{"compound": "monoclinic Ga₃AlAsSb₂P", "space_group": "Pm", "method": "r2SCAN meta-GGA", "highest Γ-point phonon frequency of the simulation cell [cm-1]": 407.3, "mixing enthalpy with respect to Pmm2 Ga₃AlAsSb₃ and Pmm2 Ga₃AlAsP₃ [meV atom⁻¹]": 19.33}
{"compound": "triclinic vanadium(V) oxide (V₂O₅)", "space_group": "P1̄", "system": "at a pressure of 6 GPa", "method": "HISS", "highest Γ-point phonon frequency of the simulation cell [cm-1]": 1128}
{"compound": "triclinic ordered Si₀.₂₅Ge₀.₇₅O₂", "space_group": "P1", "method": "MACE-MPA-0+D3(BJ) (machine-learned potential)", "highest Γ-point phonon frequency of the simulation cell [cm-1]": 975.1}
{"compound": "monoclinic KNaC₂N₂", "space_group": "C2/c", "method": "PET-OMAD-S (machine-learned potential)", "highest Γ-point phonon frequency of the simulation cell [cm-1]": 2105}